Calculated properties

- ZnFe9Ge2 (I4/mmm, #139): r2SCAN meta-GGA volume per atom 12.1 Å^3/atom
- Tc2HgO8 (P-3m1, #164): r2SCAN+rVV10 shifted to the HSE06 gap long-wavelength limit of the optical refractive index n_∞ 2.17, high-frequency dielectric constant 4.73, refractive index at a wavelength of 589 nm 2.26, optical birefringence (λ → ∞) 0.053, birefringence at 589 nm 0.060, ν_d 20
- Mn2Ti3Si3 (Cmcm, #63): r2SCAN meta-GGA Bader partial charge averaged over Ti sites 1.31 e, Bader partial charge averaged over Mn sites -0.09 e, Bader partial charge averaged over Si sites -1.25 e
- Y2MgPd9 (P4/mmm): r2SCAN meta-GGA average QTAIM atomic volume of Y 13.1 Å³, average QTAIM atomic volume of Mg 5.5 Å³, average QTAIM atomic volume of Pd 18.5 Å³